r²SCAN+rVV10 run on perovskite SrTiO3:Hf (1 Hf_Ti per 4 f.u.), (111) epitaxial film at a biaxial misfit strain of -2%, P1 phase (remark: not checked against measurements; for one orientation of the dopants) finished: greatest distance of any O atom from its ideal site = 0.40 Å